DFT results

crystal	symmetry	system	theory	remark	result
zinc-blende Si0.5Ge0.5	F-43m	interstitial F atom (F_i), an ordered alloy, charge -1, C3v symmetry, local vibrational mode: the 2nd highest of 3, in a phonon gap	r2SCAN	the cell may be too small; may depend on the cell's size and k-points	share of the mode's kinetic energy (on the defect's F) 0.43; share of the mode's kinetic energy (on a Si 1.85 Å from the defect's F) 0.31; share of the mode's kinetic energy (on a nearby Ge) 0.14; angle of the motion from a ⟨111⟩ direction (for the defect's F) 0 degrees
Si-terminated fluorite NiSi2(111) under a thin melt-quenched TaN layer	-	layer of 44 atoms per nm², mean of 2 samples, cut with its top layer 0.78 Å above the next (Ni) layer, 151 Å² surface cell	r²SCAN + Boltzmann transport	this method missed its lab check on pure metals; a learned potential made the layer	diffuseness 1 - p of electron scattering (share of drift momentum lost, 0 if specular) 0.792; added resistivity times thickness per surface of a thick film 24.03 μΩ cm nm
gas-phase reaction Ru(cod)(CO)3 → Ru(cod)(CO)2 + CO	-	cod: 1,5-cyclooctadiene	ωB97M(2)//PBE0-D3(BJ)	this method missed its lab check	bond dissociation enthalpy at 298 K 143.8 kJ/mol
amorphous oxide with a metal composition of In:Ga:Zn = 3:2:1	-	In atom (neighbours O at 2.02, 2.07, 2.17, 2.22, 2.35 and 2.49 Å; nearest metal In at 3.09 Å; 2.64 Å from the defect) at interstitial H (charge +1; as a hydroxyl; nearest metals Ga at 2.4 Å, In at 2.6 Å, In at 2.9 Å, In at 2.9 Å and In at 3.1 Å)	HSE06 on r²SCAN geometries	such values missed their lab check, which had only other elements; a learned potential made the glass; includes a lasting rearrangement of the glass; the sign means little, as η is near 1	quadrupole coupling C_Q of ¹¹⁵In 383 MHz; field-gradient asymmetry η 0.98
ruthenium at the coincidence interface joining Cu(111) to a graphene bilayer	-	one solute atom per 0.66 nm², matched at 12:13 surface cells, rotated by 16.1°, graphene strained by -1.5% and -1.5%	rev-vdW-DF2	the same calculation in r2SCAN missed its lab check; an idealized interface, with no sites tried inside the graphene	Rice-Wang change in the work of separation per solute atom (negative if embrittling) (solute on the Cu fracture surface) 0.01 eV
gas-phase reaction TaEtCl4 → TaEtCl3 + Cl	-	-	a collision-limit estimate on CCSD(T)//PBE0-D3(BJ)	not checked against measurements	log10 of an upper bound on the high-pressure rate constant in s⁻¹ (200 °C) -23.6; log10 of an upper bound on the high-pressure rate constant in s⁻¹ (300 °C) -16.4; log10 of an upper bound on the high-pressure rate constant in s⁻¹ (400 °C) -11.4
the gas-phase dissociation ZnCl2(SMe2)⁻ → ZnCl2⁻ + Me2S	-	-	ωB97M-V//ωB97X-D3(BJ)	not checked against measurements	dissociation energy at 0 K 0.29 eV
one adsorbed Rh atom at a B-type step (triangular microfacet) of Rh(111) with an alternating Rh–Ru step edge	-	-	PBEsol	the same calculation in r2SCAN+rVV10 missed its lab check on metal adatoms; the added element's arrangement is assumed	adsorption energy at the step's foot, from the free atom (negative if bound) -6.175 eV
clean (110) surface of tungsten	-	reaction C2H5O* → C2H4 + OH* at a full inhibitor layer of ethanol (bound by EtOH → C2H5O* + ½ H2; 6.7 per nm²), 1.48 nm² cell	transition-state theory on optB88-vdW//r²SCAN+rVV10	r2SCAN+rVV10 missed its lab check on layers' densities and losses; the loss may only thin the layer; with estimated vibrations	log10 of the net rate per site in s⁻¹, ignoring competing reactions (150 °C) -6.9; log10 of the net rate per site in s⁻¹, ignoring competing reactions (250 °C) -3.0; log10 of the net rate per site in s⁻¹, ignoring competing reactions (350 °C) -0.3; log10 of the net rate per site in s⁻¹, ignoring competing reactions (450 °C) 1.6
hydroxylated monoclinic ZrO2(-111) with 4.5×10¹⁴ cm⁻² bridging OH groups	-	reaction OH* + EtSH → SEt* + H2O (surface group's replacement), 1.33 nm² cell	RPBE//r²SCAN+rVV10	not checked against measurements	adsorption energy before reaction (negative if bound) 0.04 eV
T-phase (P4mm) PbTiO3 (001) layer between two grounded V (001) contacts	-	17 cation planes thick, ending in TiO2, bcc V strained to fit the film, abrupt single-domain model, planes counted from the interface that the polarization points away from	r²SCAN+rVV10	not checked against measurements; the electrode is strained by up to 7.9%	mean cation Bader charge in cation plane 13 2.28 e; mean cation Bader charge in cation plane 14 1.42 e; mean cation Bader charge in cation plane 15 2.26 e; mean cation Bader charge in cation plane 16 1.43 e; mean cation Bader charge in cation plane 17 1.75 e
N on O's site in amorphous InGaZnO4 (cooled at 270 K/ps)	-	at an O site originally bonded to Zn at 2.00 Å, Zn at 2.00 Å, In at 2.09 Å, Ga at 2.26 Å	DD-PBE0	a learned potential made the glass; not checked against measurements, and a related check on crystals missed; a single hole may be bound too weakly; one site in one model; includes a lasting rearrangement of the glass	transition level below conduction band (+1/0) 0.84 eV; transition level above valence band (+1/0) 2.42 eV
B-doped wurtzite AlN with B on 20.8% of cation sites	-	stress-free, one quasi-random Al38B10N48 cell	PBEsol	the same calculation in r2SCAN+rVV10 missed its lab check	electromechanical coupling kt² 3.9 %
bare Ru(0001)	-	HfCl4 adsorbed on a full inhibitor layer of 1,3-dimethylimidazol-2-ylidene (bound by IMe → C5H7N2* + ½ H2; 3.8 per nm²), less one molecule per cell,, 1.57 nm² cell	optB88-vdW//r²SCAN+rVV10	not checked against measurements	molecular adsorption energy (negative if bound) -0.96 eV
a shorted capacitor of wurtzite AlN (0001) between RhAl(110) electrodes	-	8 cation planes thick, CsCl-type RhAl strained to fit the film, abrupt single-domain model	LDA on r²SCAN+rVV10 geometries	the same calculation in HSE06 missed its lab check; the electrode is strained by up to 6.4%; sensitive to the k-mesh	electron barrier (interface that the polarization points away from) 2.72 eV; electron barrier (interface that the polarization points toward) 2.53 eV; hole barrier (interface that the polarization points away from) 1.59 eV; hole barrier (interface that the polarization points toward) 1.79 eV
electron-impact dissociative attachment of VO2Br gas forming VO2 and Br⁻	-	-	ωB97M-V//ωB97X-D3(BJ)	not checked against measurements; unsure, as CCSD(T) disagrees	thermochemical threshold energy at 0 K 0.16 eV